Simulation summary

crystal  method  remark  result
amorphous As<sub>37</sub>Se<sub>63</sub> (at.%)  r²SCAN+rVV10  a learned potential made the glass; this method failed its lab check; its conductivities tend to be low  AF thermal conductivity at 600 K 0.151 W m⁻¹ K⁻¹
amorphous (HfO<sub>2</sub>)<sub>0.541</sub>(Al<sub>2</sub>O<sub>3</sub>)<sub>0.176</sub>(SiO<sub>2</sub>)<sub>0.282</sub>  r²SCAN+rVV10  a learned potential made the glass; this method failed its lab check; its conductivities tend to be low  AF thermal conductivity at 100 K 0.345 W m⁻¹ K⁻¹; AF thermal conductivity at 150 K 0.494 W m⁻¹ K⁻¹; AF thermal conductivity at 200 K 0.611 W m⁻¹ K⁻¹; AF thermal conductivity at 250 K 0.699 W m⁻¹ K⁻¹; AF thermal conductivity at 400 K 0.850 W m⁻¹ K⁻¹; AF thermal conductivity at 500 K 0.900 W m⁻¹ K⁻¹
amorphous SiO<sub>0.839</sub>N<sub>0.774</sub>  r²SCAN+rVV10  a learned potential made the glass; this method failed its lab check; its conductivities tend to be low  AF thermal conductivity at 600 K 1.46 W m⁻¹ K⁻¹
amorphous Ge<sub>36</sub>As<sub>30</sub>Te<sub>34</sub> (at.%)  r²SCAN+rVV10  a learned potential made the glass; this method failed its lab check; its conductivities tend to be low  AF thermal conductivity at 100 K 0.148 W m⁻¹ K⁻¹; AF thermal conductivity at 150 K 0.156 W m⁻¹ K⁻¹; AF thermal conductivity at 200 K 0.159 W m⁻¹ K⁻¹; AF thermal conductivity at 250 K 0.161 W m⁻¹ K⁻¹; AF thermal conductivity at 400 K 0.163 W m⁻¹ K⁻¹; AF thermal conductivity at 500 K 0.163 W m⁻¹ K⁻¹
amorphous Hf52Ba32Al16 oxide  r²SCAN+rVV10  a learned potential made the glass; this method failed its lab check; its conductivities tend to be low  AF thermal conductivity at 600 K 0.659 W m⁻¹ K⁻¹
amorphous C<sub>63</sub>B<sub>32</sub>H<sub>5</sub> (ρ = 2.732 g/cm³)  r²SCAN+rVV10  a learned potential made the glass; the glass is under strong stress; this method failed its lab check; its conductivities tend to be low  AF thermal conductivity at 100 K 0.448 W m⁻¹ K⁻¹; AF thermal conductivity at 150 K 0.856 W m⁻¹ K⁻¹; AF thermal conductivity at 200 K 1.27 W m⁻¹ K⁻¹; AF thermal conductivity at 250 K 1.63 W m⁻¹ K⁻¹; AF thermal conductivity at 400 K 2.38 W m⁻¹ K⁻¹; AF thermal conductivity at 500 K 2.66 W m⁻¹ K⁻¹
amorphous (ZrO<sub>2</sub>)<sub>0.414</sub>(La<sub>2</sub>O<sub>3</sub>)<sub>0.149</sub>(SiO<sub>2</sub>)<sub>0.299</sub>(TiO<sub>2</sub>)<sub>0.138</sub>  r²SCAN+rVV10  a learned potential made the glass; this method failed its lab check; its conductivities tend to be low  AF thermal conductivity at 600 K 0.903 W m⁻¹ K⁻¹
amorphous Ga40In32Zn28 oxide  r²SCAN+rVV10  a learned potential made the glass; this method failed its lab check; its conductivities tend to be low  AF thermal conductivity at 600 K 0.842 W m⁻¹ K⁻¹
amorphous (ZrO<sub>2</sub>)<sub>0.7</sub>(SiO<sub>2</sub>)<sub>0.3</sub>  r²SCAN+rVV10  a learned potential made the glass; this method failed its lab check; its conductivities tend to be low  AF thermal conductivity at 600 K 1.03 W m⁻¹ K⁻¹
amorphous Si<sub>75</sub>N<sub>25</sub> (ρ = 2.549 g/cm³)  r²SCAN+rVV10  a learned potential made the glass; this method failed its lab check; its conductivities tend to be low  AF thermal conductivity at 600 K 0.911 W m⁻¹ K⁻¹
amorphous As<sub>15</sub>Te<sub>33</sub>Se<sub>26</sub>S<sub>26</sub> (at.%)  r²SCAN+rVV10  a learned potential made the glass; this method failed its lab check; its conductivities tend to be low  AF thermal conductivity at 600 K 0.139 W m⁻¹ K⁻¹
amorphous Ge<sub>31</sub>As<sub>12</sub>Te<sub>47</sub>Se<sub>10</sub> (at.%)  r²SCAN+rVV10  a learned potential made the glass; this method failed its lab check; its conductivities tend to be low  AF thermal conductivity at 600 K 0.139 W m⁻¹ K⁻¹
amorphous Zn32Al25In25Zr18 oxide  r²SCAN+rVV10  a learned potential made the glass; this method failed its lab check; its conductivities tend to be low  AF thermal conductivity at 100 K 0.425 W m⁻¹ K⁻¹; AF thermal conductivity at 150 K 0.578 W m⁻¹ K⁻¹; AF thermal conductivity at 200 K 0.687 W m⁻¹ K⁻¹; AF thermal conductivity at 250 K 0.763 W m⁻¹ K⁻¹; AF thermal conductivity at 400 K 0.885 W m⁻¹ K⁻¹; AF thermal conductivity at 500 K 0.922 W m⁻¹ K⁻¹
amorphous C<sub>66.7</sub>H<sub>33.3</sub> (ρ = 1.8 g/cm³)  r²SCAN+rVV10  a learned potential made the glass; this method failed its lab check; its conductivities tend to be low  AF thermal conductivity at 100 K 0.349 W m⁻¹ K⁻¹; AF thermal conductivity at 150 K 0.564 W m⁻¹ K⁻¹; AF thermal conductivity at 200 K 0.761 W m⁻¹ K⁻¹; AF thermal conductivity at 250 K 0.932 W m⁻¹ K⁻¹; AF thermal conductivity at 400 K 1.29 W m⁻¹ K⁻¹; AF thermal conductivity at 500 K 1.44 W m⁻¹ K⁻¹
amorphous (HfO<sub>2</sub>)<sub>0.717</sub>(Al<sub>2</sub>O<sub>3</sub>)<sub>0.156</sub>(ZrO<sub>2</sub>)<sub>0.127</sub>  r²SCAN+rVV10  a learned potential made the glass; this method failed its lab check; its conductivities tend to be low  AF thermal conductivity at 100 K 0.393 W m⁻¹ K⁻¹; AF thermal conductivity at 150 K 0.564 W m⁻¹ K⁻¹; AF thermal conductivity at 200 K 0.699 W m⁻¹ K⁻¹; AF thermal conductivity at 250 K 0.800 W m⁻¹ K⁻¹; AF thermal conductivity at 400 K 0.969 W m⁻¹ K⁻¹; AF thermal conductivity at 500 K 1.02 W m⁻¹ K⁻¹
amorphous (HfO<sub>2</sub>)<sub>0.621</sub>(Al<sub>2</sub>O<sub>3</sub>)<sub>0.242</sub>(SiO<sub>2</sub>)<sub>0.137</sub>  r²SCAN+rVV10  a learned potential made the glass; this method failed its lab check; its conductivities tend to be low  AF thermal conductivity at 100 K 0.361 W m⁻¹ K⁻¹; AF thermal conductivity at 150 K 0.522 W m⁻¹ K⁻¹; AF thermal conductivity at 200 K 0.649 W m⁻¹ K⁻¹; AF thermal conductivity at 250 K 0.745 W m⁻¹ K⁻¹; AF thermal conductivity at 400 K 0.910 W m⁻¹ K⁻¹; AF thermal conductivity at 500 K 0.963 W m⁻¹ K⁻¹